Task: estimate the DD-PBE0 result for a single F-for-O substitution in a low-density model of amorphous InGaZnO4 at 5.24 g/cm³ (where the host O had bonds of 1.82 Å to Ga, 1.90 Å to Zn and 2.11 Å to In) (remark: a learned potential made the glass; not checked against measurements; one site in one model).
Answer: incorporation energy of ½F2 into the O vacancy (initial charge 0, final charge +1, Fermi energy at the CBM, negative if exothermic) -3.69 eV and incorporation energy of ½F2 into the O vacancy (initial charge +2, final charge +1, Fermi energy at the CBM, negative if exothermic) -5.65 eV